DFT results

Compound, Case, Theory, Remark, Result
amorphous HfO₂ surface with an OH density of 6.7 nm⁻², "reaction O-H* + Hf(MeCp)2Me2 → O-Hf(MeCp)2Me* + CH4 (Hf(MeCp)2Me2 = dimethylbis(methylcyclopentadienyl)hafnium) at a full inhibitor layer of acetic acid (bound by AcOH + OH* → C2H3O2* + H2O; 6.7 per nm²), less one molecule per cell,, lateral cell area: 1.19 nm²", HSE06-D3(BJ)//r2SCAN+rVV10, "not checked against measurements; a surface atom is drawn up, over an unknown barrier; an unconfirmed saddle; one patch of a glass that a learned potential made", "transition-state energy (relative to the separated reactants) 0.74 eV; activation barrier (from the adsorbed state) 1.57 eV; shift of the transition-state energy by the inhibitor (inhibited less uninhibited surface, each at its best site) 1.36 eV"
clean Ru(0001), "reaction [C2H5O]* + Ru(dmbd)(CO)3 → [C2H5O]Ru(dmbd)(CO)2* + CO (Ru(dmbd)(CO)3 = tricarbonyl(2,3-dimethylbutadiene)ruthenium) at a full inhibitor layer of ethanol (bound by EtOH → C2H5O* + ½ H2; 5.7 per nm²), lateral cell area: 1.57 nm²", optB88-vdW//r2SCAN+rVV10, not checked against measurements; a spectator ligand has slipped on or left its metal; an unconfirmed saddle, transition-state energy (relative to the separated reactants) 1.76 eV; activation barrier (from the adsorbed state) 2.36 eV
"amorphous Si₃N₄ film surface with NH₂ and NH site densities of 4.3 and 4.3 nm⁻², respectively", "reaction [C5HF6O2]* + Ru(EtCp)2 → EtCp* + [C5HF6O2]Ru(EtCp) (Ru(EtCp)2 = bis(ethylcyclopentadienyl)ruthenium) at a full inhibitor layer of hexafluoroacetylacetone (enol) (bound by Hhfac + NH2* → C5HO2F6* + NH3; 1.7 per nm²), lateral cell area: 1.16 nm²", optB88-vdW//r2SCAN+rVV10, "not checked against measurements; from a constrained structure, not a true saddle; its edge-sharing tetrahedra may be unusually reactive; one patch of a glass that a learned potential made; the slab has a lower form", transition-state energy (relative to the separated reactants) 4.10 eV; activation barrier (from the adsorbed state) 5.01 eV
bare W(110), "reaction SiH(NMe2)3 → Si(NMe2)3* + H* (SiH(NMe2)3 = tris(dimethylamino)silane) at a full inhibitor layer of (dimethylamino)trimethylsilane (bound by SiMe3(NMe2) → SiC5H14N* + ½ H2; 2.0 per nm²), 1.48 nm² cell", rev-vdW-DF2//r2SCAN+rVV10, "not checked against measurements; from a constrained structure, not a true saddle", transition-state energy (relative to the separated reactants) 1.21 eV; activation barrier (from the adsorbed state) 1.78 eV
clean C54-TiSi₂(001), "reaction AcOH → C2H3O2* + H* (by C-H scission; AcOH = acetic acid), lateral cell area: 1.57 nm²", r2SCAN+rVV10, this method missed its lab check on barriers; the slab has a lower form, transition-state energy (relative to the separated reactants) -0.45 eV
amorphous SiO2 with 4.1 OH per nm², "reaction O-H* + Ru(PhEt)(Et-chd) → O-Ru(PhEt)(Et-chd·H)* (Ru(PhEt)(Et-chd) = (1-ethyl-1,4-cyclohexadiene)(ethylbenzene)ruthenium), 1.45 nm² cell", rev-vdW-DF2//r2SCAN+rVV10, "r2SCAN+rVV10 missed its lab check on barriers; a higher saddle may lie on the way; a lower path may exist; an approximate top, which may be no true saddle; one patch of a glass that a learned potential made; the slab has a lower form", transition-state energy (relative to the separated reactants) -0.64 eV
clean Cu(111), "reaction HfCp(NMe2)3 → C11H22HfN3* + H* (by C-H scission; HfCp(NMe2)3 = (cyclopentadienyl)tris(dimethylamido)hafnium) at a full inhibitor layer of aniline (bound by aniline → C6H6N* + ½ H2; 5.4 per nm²), lateral cell area: 1.48 nm²", rev-vdW-DF2//r2SCAN+rVV10, "not checked against measurements; a surface atom is drawn up, over an unknown barrier; from a constrained structure, not a true saddle", "transition-state energy (relative to the separated reactants) 2.58 eV; activation barrier (from the adsorbed state) 3.11 eV; shift of the transition-state energy by the inhibitor (inhibited less uninhibited surface, each at its best site) 2.92 eV"
clean TiN(100) surface, "reaction [C6H6N]* + RuCp2 → C5H5* + [C6H6N]Ru(C5H5) (RuCp2 = bis(cyclopentadienyl)ruthenium) at a full inhibitor layer of aniline (bound by aniline → C6H6N* + ½ H2; 4.5 per nm²), less one molecule per cell,, lateral cell area: 1.78 nm²", r2SCAN+rVV10, "not checked against measurements; from a constrained structure, not a true saddle", transition-state energy (relative to the separated reactants) 3.87 eV; activation barrier (from the adsorbed state) 5.22 eV
amorphous TiO₂ surface with an OH density of 4.1 nm⁻², "reaction O-[C3H9Si]* + HfCl4 → O-HfCl3* + [C3H9Si]Cl at a full inhibitor layer of (dimethylamino)trimethylsilane (bound by SiMe3(NMe2) + H* → SiC3H9* + C2H7N; 3.4 per nm²), lateral cell area: 1.46 nm²", rev-vdW-DF2//r2SCAN+rVV10, not checked against measurements; one patch of a glass that a learned potential made; the top may be a constrained point on the way into the layer, transition-state energy (relative to the separated reactants) 0.18 eV
TiSi₂O₆ (amorphous), "reaction Ti-O + H2O → Ti-OH + H-O of one molecule with one Ti-O bond, attack at Ti 6-fold coordinated by O, leaving O 3-fold coordinated by Ti at 92° and 98° to the reacting bond, one 2.18 Å bond chosen for low TS and product energies", rev-vdW-DF2 on r2SCAN+rVV10 geometries, "barely checked against measurements; a learned potential made the glass; other bonds change too; probably about 0.2 eV too low, to judge by coupled cluster on molecules; the search is unsure in glasses with a metal", transition-state energy (relative to the free gas and the empty glass) -0.36 eV; activation barrier (from the molecule's lowest state beside the bond) 0.52 eV
amorphous Ta₂O₅ surface with an OH density of 4.7 nm⁻², "reaction O-H* + MoCl5 → O-MoCl4* + HCl at a full inhibitor layer of acetylacetone (enol) (bound by Hacac + OH* → C5H7O2* + H2O; 3.1 per nm²), lateral cell area: 1.27 nm²", r2SCAN+rVV10, not checked against measurements; one patch of a glass that a learned potential made; the slab has a lower form, "transition-state energy (relative to the separated reactants) 0.14 eV; activation barrier (from the adsorbed state) 1.24 eV; shift of the transition-state energy by the inhibitor (inhibited less uninhibited surface, each at its best site) 2.29 eV; reaction energy (from the separated reactants to the adsorbed products) -1.28 eV; reaction energy (from the separated reactants to the separated products) -0.72 eV"
amorphous Al2O3 with 7.2 OH per nm², "reaction [C5H7O2]* + Ru(EtCp)2 → EtCp* + [C5H7O2]Ru(EtCp)* (Ru(EtCp)2 = bis(ethylcyclopentadienyl)ruthenium) at a full inhibitor layer of acetylacetone (enol) (bound by Hacac + OH* → C5H7O2* + H2O; 3.6 per nm²), 1.11 nm² cell", HSE06-D3(BJ)//r2SCAN+rVV10, "not checked against measurements; a surface atom is drawn up, over an unknown barrier; from a constrained structure, not a true saddle; one patch of a glass that a learned potential made; the slab has a lower form", transition-state energy (relative to the separated reactants) 3.67 eV
silicon-rich hydrogenated amorphous silicon nitride (SiN:H) with 13% H (modelled as Si52N56H16), "reaction Si-H + HF → Si-F + H2 of one molecule with one Si-H bond, lowest found in a search over such bonds", r2SCAN+rVV10, "barely checked against measurements; the glass is a bond-switching model; probably about 0.2 eV too low, to judge by coupled cluster on molecules", transition-state energy (relative to the free gas and the empty glass) 0.48 eV
clean Mo(110), "reaction Mo(PhEt)2 → C16H19Mo* + H* (by C-H scission; Mo(PhEt)2 = bis(ethylbenzene)molybdenum) at a full inhibitor layer of aniline (bound by aniline → C6H6N* + ½ H2; 2.6 per nm²), less one molecule per cell,, lateral cell area: 1.54 nm²", rev-vdW-DF2//r2SCAN+rVV10, not checked against measurements; a spectator ligand has slipped on or left its metal; a structure isn't fully relaxed, "transition-state energy (relative to the separated reactants) -1.15 eV; shift of the transition-state energy by the inhibitor (inhibited less uninhibited surface, each at its best site) 1.93 eV; reaction energy (from the separated reactants to the adsorbed products) -2.20 eV"
Al₂SiO₅ (amorphous), "reaction Si-O + H2O → Si-OH + H-O of one molecule with one Si-O bond, attack at the Si of one SiO4 unit, 1.6 Å bond taken as typical, leaving O shared by 2 Si with a bridging angle of 137°", rev-vdW-DF2 on r2SCAN+rVV10 geometries, "barely checked against measurements; a learned potential made the glass; other bonds change too; probably about 0.2 eV too low, to judge by coupled cluster on molecules; the search is unsure in glasses with a metal; the attacked bond doesn't fully break; a higher saddle may lie on the way", transition-state energy (relative to the free gas and the empty glass) 1.63 eV
Si₃₂P₄O₇₄ model of phosphosilicate glass with one phosphorus atom per eight silicon atoms, "reaction P=O + HF → P(F)-OH of one molecule with one P=O bond, at one representative 1.45 Å bond, attacked P with P–O bond lengths of 1.45, 1.55, 1.55 and 1.59 Å, double-bonded O bound to 1 P", rev-vdW-DF2 on r2SCAN+rVV10 geometries, "barely checked against measurements; the glass is a bond-switching model; probably about 0.2 eV too low, to judge by coupled cluster on molecules", transition-state energy (relative to the free gas and the empty glass) 0.56 eV; activation barrier (from the molecule's lowest state beside the bond) 1.21 eV